formula	case	functional	remark	N(E) within ~0.4 eV of E_F [states/eV per atom]
B1 InN	substitutional Si on the N site, doped with 25% silicon	TPSS	doubtful: this method may have relaxed the cell to another structure than the given one	0.397
pyrite-type PdSe2	substitutional Bi on the Se site, 1 of 16 replaced	DFT (PBEsol)	-	0.548